Q: What does optB86b-vdW give for AuInTe$_2$ (space group I$\bar{4}$2d, #122) (remark: doubtful: it includes the strain energy of another functional's geometry)?
A: The ΔH$_f$ is -0.14 eV per atom.

Task: estimate the HSE06 result for Au8Ag3 (space group C2/m) (+3% biaxial strain in the (001) plane, other dimensions held).
Answer: N(E) within ~0.4 eV of E$_F$ 0.228 states/eV per atom

Task: estimate the HSE06 result for MgMnMo2O8 (space group P2) (+1% biaxial strain in the (010) plane, other dimensions held).
Answer: mean distance to the closest neighbouring atom 1.857 angstrom, d$_{min}$(O–first shell) 1.765 angstrom and distance from oxygen to the furthest atom in its first coordination sphere 2.193 angstrom

Task: estimate the PBEsol result for Cu$_3$VO$_4$ (space group I$\bar{4}$2m, #121).
Answer: ΔH$_f$ -1.24 eV per atom